When O on N's site next to Si on N's site in β-Si3N4 in P63/m (charge -1, C1 symmetry) is calculated with RPBE at r2SCAN's lattice, the shortest O–Si bond length at the defect is 1.611 angstrom.
We ran RPBE on rescaled r2SCAN geometries on Oᵢ in PtAl₂ in Fm-3m, cubic (lowest-energy site, O coordinated by 2 Al and 1 Pt, relative to gas-phase O₂) (remark: not checked against measurements; a lower, broken-up form of the interstitial isn't counted) and found that its solution energy without ZPE correction is -1.26 eV and its energy of dissolution (r2SCAN ZPVE included) is -1.23 eV.
We ran r2SCAN+rVV10 on an O atom (in Cl2MoO; bonded to Mo, and to Si of the surface) of reacted MoOCl4 (split into Cl2MoO (on Si) and 2 × Cl (on Si)) on adsorbate-free Si(100) with buckled Si-Si dimers in a p(2×2) arrangement (surface coverage 0.85 nm⁻²) (remark: other products may be lower) and found that its bond distance R(O–Mo) is 1.86 angstrom, its interatomic distance of the O-Si bond (adsorbate to substrate) is 1.71 angstrom and its z − z(top heavy atom of the adsorbate-free surface) is 1.4 angstrom.
We ran BEEF-vdW on rescaled rev-vdW-DF2 geometries on the (112) slab of tetragonal MoSi₂ with one Pd atom substituted at the Mo site 1.1 Å below its Si-terminated surface (remark: the same calculation in rev-vdW-DF2 missed its lab check on pure metals; metastable, as a structure with a displaced host atom lies lower) and found that its reaction energy ΔE for host + Pd(s) → Pd-substituted host + Mo(s) is 0.91 eV and its E_seg (vs. equivalent site 5.0 Å deep, negative when this site is preferred) is -0.92 eV.
We ran optB88-vdW//rev-vdW-DF2 on Al(CH₃CH(CH₂)CH₃)(acac)* → Al(acac)* + CH₃CH(CH₂)CH₃* on the Al/Sc-terminated Al₃Sc(111) surface (acac: acetylacetonate) (remark: this method puts whole depositions too far uphill) and found that its reaction energy at infinite separation of the adsorbed species is 0.62 eV.
When InNbS₂ in P-6m2, hexagonal (r2SCAN-optimized geometry) is calculated with r²SCAN, the Sharvin conductance per unit area through the (0001) plane is 0.210 ×10¹⁵ S/m², the Sharvin conductance per unit area through the (10-10) plane is 0.310 ×10¹⁵ S/m², the Sharvin conductance per unit area through the (11-20) plane is 0.304 ×10¹⁵ S/m² and the Sharvin conductance per unit area through the (10-11) plane is 0.312 ×10¹⁵ S/m².
When interstitial Au in α-quartz SiO2 in P3221 (charge 0, spin 1/2, about C1 symmetry, nucleus: Au with 4 O at 2.33 to 2.65 Å and 1 Si at 2.42 Å, part of the defect and with the most spin) is calculated with r2SCAN on HSE06 geometries (remark: this charge is never the stable one), the net spin within the atom's Voronoi cell is 0.413 electrons.
When initially bare W(110), after adsorbing 3.5 O per nm² (0.85 nm² cell) is calculated with r2SCAN+rVV10 (remark: from a provisional projection), the mean O-W ICOHP for added O bonded to 3 W is -4.15 eV and the avg. O-W bond order from ICOBI, added O on 3 W is 0.51.
We ran transition-state theory on rev-vdW-DF2//r2SCAN+rVV10 on tetraisopropoxohafnium adsorbed on a full inhibitor layer of (dimethylamino)trimethylsilane (bound by SiMe3(NMe2) → SiC5H14N* + ½ H2; 1.9 per nm²), less one molecule per cell, on Ru(0001) (clean surface) (10 Pa gas pressure, 1.57 nm² cell) (remark: not checked against measurements; with estimated vibrations) and found that its log10(θ) at adsorption-desorption equilibrium for the intact molecule, 250 °C, reactions ignored is -1.4.
When CH₃C* → CH₃* + C* on Si-terminated PtSi(011) (b < a < c setting) is calculated with rev-vdW-DF2, the dTS(C–C) of the breaking bond is 2.04 angstrom, the magnitude of the imaginary frequency at the transition state in the rigid-slab approximation is 518 cm⁻¹, the q_Bader(ads) at the TS is -1.53 e and the ΔZPE‡ (forward) is -0.11 eV.
We ran ωB97M-V//ωB97X-D3(BJ) on the gas-phase dissociative electron attachment e⁻ + Hf(NEt2)3 → Hf(NEt2)2⁻ + NEt2 (remark: not checked against measurements) and found that its thermochemical threshold Eth(0 K) is 3.80 eV.
We ran r2SCAN-D4//PBE0-D3(BJ) on the gas-phase reaction SEt2 → SHEt + C2H4 (remark: not checked against measurements) and found that its ΔH‡_298K for a single step is 250.2 kJ/mol.
We ran r²SCAN on an O atom (bonded to 4 In; 3.29 Å from the defect) at an O vacancy holding two H (charge +2; as one H on metal and a hydroxyl; the missing O was bonded to 4 In; nearest metals In at 2.1 Å, In at 2.2 Å, In at 2.3 Å, In at 2.6 Å and In at 3.6 Å) in non-crystalline In-Ga oxide of metal composition In:Ga = 2:1 (remark: such values missed their lab check; a learned potential made the glass) and found that its ¹⁷O NMR quadrupolar coupling parameter C_Q is -2.17 MHz and its asymmetry parameter of the nuclear quadrupole interaction is 0.40.
When a Si atom (bonded to 3 H and N, and to O of the surface) of intact adsorbed trisilylamine on bare non-crystalline InGaZnO₄ (surface coverage 0.86 nm⁻²) is calculated with r2SCAN ΔSCF on r2SCAN+rVV10 geometries (remark: its lab check passed, but had no case like this; one small patch, and a learned potential made the glass; at best metastable, as a reacted form is lower), the EB(Si 2p3/2) (adsorbate-free surface E_vac = 0, calibrated to one experimental line) is 106.80 eV.
We ran r2SCAN-D4//ωB97X-D3(BJ) on the gas-phase dissociative electron attachment e⁻ + Fe(OH)(Me-amd) → Fe(Me-amd) + OH⁻ (Me-amd: N,N'-dimethylacetamidinato) (remark: not checked against measurements; a ground state's spin is unsure) and found that its thermochemical threshold Eth(0 K) is 3.05 eV.
We ran optB88-vdW//rev-vdW-DF2 on the surface reaction Al(CH₃)₂Cl_ads → Al(CH₃)₂_ads + Cl_ads on NiAl(110), Al/Ni termination (remark: the same calculation in rev-vdW-DF2 missed its lab check; the saddle has no imaginary mode on a rigid slab) and found that its Ea from the adsorbed reactant is 0.27 eV and its ETS relative to the gas-phase reactant is -0.95 eV.
We ran rev-vdW-DF2 on CH₂CCHCCH₂_ads → CH₂CCHCCH_ads + H_ads on aluminum-terminated theta-phase CuAl₂(001) and found that its TS C···H distance (bond cleavage) is 1.78 angstrom, its magnitude of the imaginary frequency at the transition state in the rigid-slab approximation is 695 cm⁻¹, its q_Bader(ads) at the TS is -3.62 e and its ΔZPE‡ (forward) is -0.17 eV.
When Mg on Sn's site in rutile SnO2 in P42/mnm (charge -2, no free-carrier scattering, 1e20 defects/cm³) is calculated with r2SCAN + T-matrix and Boltzmann transport (remark: this method missed its lab check on dopants that give free carriers; the defect's scattering is probably a little low), the mean phonon-defect scattering rate at 1.5 THz (force-constant perturbation only) is 0.44 ns⁻¹, the mean phonon-defect scattering rate at 2 THz (force-constant perturbation only) is 1.6 ns⁻¹, the mean phonon-defect scattering rate at 3 THz (force-constant perturbation only) is 22 ns⁻¹, the mean phonon-defect scattering rate at 4 THz (force-constant perturbation only) is 53 ns⁻¹, the mean phonon-defect scattering rate at 6 THz (force-constant perturbation only) is 74 ns⁻¹ and the mean phonon-defect scattering rate at 8 THz (force-constant perturbation only) is 75 ns⁻¹.
We ran RPBE//rev-vdW-DF2 on the elementary step RhHCl₂* + H* → RhCl₂* + H₂* on Al/Rh-terminated RhAl(110) and found that its Ea relative to separately adsorbed reactants is 0.68 eV.
We ran a collision-limit estimate on r2SCAN-D4//PBE0-D3(BJ) on the gas-phase reaction GaF3(C2H4) → GaF3 + C2H4 (remark: not checked against measurements) and found that its log10 of the upper-bound first-order rate constant (s⁻¹) in the high-pressure limit at 200 °C is 8.4, its log10 of the upper-bound first-order rate constant (s⁻¹) in the high-pressure limit at 300 °C is 9.8 and its log10 of the upper-bound first-order rate constant (s⁻¹) in the high-pressure limit at 400 °C is 10.8.
We ran HSE06 on Mg on Al's site next to interstitial H in wurtzite AlN in P63mc (in its lowest form at each charge) (remark: not checked against measurements) and found that its formation energy relative to the unstrained crystal at -1.5% hydrostatic volume strain, defect charge 0 is 134 meV, its formation energy relative to the unstrained crystal at +1.5% hydrostatic volume strain, defect charge 0 is -133 meV, its ΔE_form (-2% biaxial strain, (001) plane, q = 0) is 246 meV, its ΔE_form (+2% biaxial strain, (001) plane, q = 0) is -274 meV, its ΔE_form (-1% strain, uniaxial stress ∥ [100], q = 0, most stable orientation) is 33 meV and its ΔE_form (+1% strain, uniaxial stress ∥ [100], q = 0, most stable orientation) is -71 meV.
We ran HSE06+D3(BJ)//r2SCAN+rVV10 on Cu2 cluster adsorbed on the clean (-111) surface of monoclinic ZrO₂ (most favorable adsorption geometry found, cluster unreacted with the surface) (remark: the same calculation in r2SCAN+rVV10 missed its lab check) and found that its Eb/n relative to isolated adatoms (positive = attractive) is 0.81 eV, its binding energy of one atom to the rest of the adsorbed cluster, relative to an isolated adatom (positive if bound) is 1.61 eV and its cohesive energy per atom of the adsorbed cluster, including its bonding to the surface, vs. free atoms (positive = bound) is 2.08 eV.
When off-center H on Al's site in Ni2Al3 in P-3m1 (the 1a Al site) is calculated with RPBE + defect scattering theory (remark: not checked against measurements), the isotropic average of the dilute-limit defect resistivity per at.% is 11.0 μΩ cm per at.%.
We ran HSE06 on the Hᵢ–Vac_{O} center in A-type La₂O₃ (most favourable atomic arrangement for each defect charge) (remark: the spin is unsure; the supercell may bias an open shell's anisotropy; not checked against measurements) and found that its Fermi level above EV at which the stable charge state changes between -2 and -3, for a hydrostatic volume change of -1.5% is 5.050 eV, its Fermi level above EV at which the stable charge state changes between -2 and -3, for a hydrostatic volume change of +1.5% is 4.921 eV, its defect level E(-2/-3) − Ev, (001) biaxial strain of -2% is 5.066 eV, its defect level E(-2/-3) − Ev, (001) biaxial strain of +2% is 4.805 eV, its defect level E(-2/-3) − Ev, uniaxially stressed along [100] to -1% strain is 4.960 eV and its defect level E(-2/-3) − Ev, uniaxially stressed along [100] to +1% strain is 4.960 eV.
When the reaction MoCl5 → MoCl4* + Cl* at a full inhibitor layer of methanethiol (bound by MeSH → CH3S* + ½ H2; 7.8 per nm²) on bare Mo(110) (1.54 nm² cell) is calculated with r2SCAN+rVV10 (remark: not checked against measurements; an unconfirmed saddle), the transition-state energy relative to the separated reactants is -1.33 eV.
We ran LDA on the polar o-phase of ZrO₂ (Pca2_1) with Ge substituting 3.12% of the cations and 1.56% of the O sites left vacant without charge compensation (zero stress, single Zr₃₁GeO₆₃ SQS, single domain, axis 1 ∥ long axis, axis 3 ∥ P (fluorite reference)) (remark: not checked against measurements) and found that its stiffness tensor element c11 is 380 GPa, its stiffness tensor element c22 is 365 GPa, its stiffness tensor element c33 is 354 GPa, its stiffness tensor element c23 is 122 GPa, its stiffness tensor element c13 is 118 GPa and its stiffness tensor element c12 is 152 GPa.
We ran HSE06 on Cuᵢ in zinc-blende GaSb (remark: a lower state may be missing; the guest may have taken a host atom's site; this method missed its lab check) and found that its lower end of the stable charge-state range is -1 e.
We ran r2SCAN with semicore states on an O atom (bonded to 1 Ga and 3 Zn at 1.87 to 2.16 Å) in non-crystalline Ga-Zn oxide of metal composition Ga:Zn = 1:2 (defect-free, melt-quenched sample 1) (remark: such values missed their lab check; a learned potential made the glass) and found that its ¹⁷O NMR quadrupolar coupling parameter C_Q is 3.32 MHz.
We ran r2SCAN-D4//ωB97X-D3(BJ) on the gas-phase dissociative electron attachment e⁻ + Zn(allyl)Me → Zn(allyl)⁻ + CH3 (remark: not checked against measurements) and found that its thermochemical threshold Eth(0 K) is 1.67 eV.
When Y-doped wurtzite AlN with Y on 16.7% of cation sites ((0001) film, -1% biaxial strain, one Al₄₀Y₈N₄₈ SQS) is calculated with HSE06 on r2SCAN+rVV10 geometries (remark: this method missed its lab check), the computed band-gap energy (counting any defect levels) is 4.68 eV.
We ran HISS on interstitial H in amorphous In-Zn oxide (In:Zn = 1:3) (153-atom sample no. 3) (remark: a learned potential made the glass; not checked against measurements) and found that its (+1/-1) CTL below the CBM (minimum-energy site for each charge, hydridic H only at -1) is -1.01 eV and its depth of the thermodynamic transition level ε(+1/-1) below the CBM, using the most stable site for each charge is -0.89 eV.
We ran B2GP-PLYP-D3(BJ)//ωB97X-D3(BJ) on the vapor-phase elimination of atomic H from W(O)H to give WO (remark: not checked against measurements; a ground state's spin is unsure) and found that its bond strength (BDE, 0 K) is 2.59 eV.